otherwise chlorine-covered silicon (001)-(2×1) surface, reaction SiH4(g) → SiH3* + H* (dissociative adsorption) at the two atoms of one dimer (bare Si and bare Si), in-plane supercell area 2.36 nm² by HSE06-D3(BJ)//r2SCAN+rVV10 with a ωB97M-V cluster correction (remark: r2SCAN+rVV10 missed its lab check on barriers) => activation energy from the adsorbed state 0.38 eV, transition-state energy relative to the separated reactants -0.25 eV, energy barrier of the reverse step 2.18 eV
amorphous SiO2 with 4.1 OH per nm², reaction RuCpEt(CO)2 → Ru(C5H5)Et(CO)* + CO (RuCpEt(CO)2 = dicarbonyl(cyclopentadienyl)(ethyl)ruthenium), 1.45 nm² cell by HSE06-D3(BJ)//r2SCAN+rVV10 (remark: r2SCAN+rVV10 missed its lab check on barriers; one patch of a glass that a learned potential made; the slab has a lower form) => activation barrier from the adsorbed state 2.46 eV, transition-state energy relative to the separated reactants 1.30 eV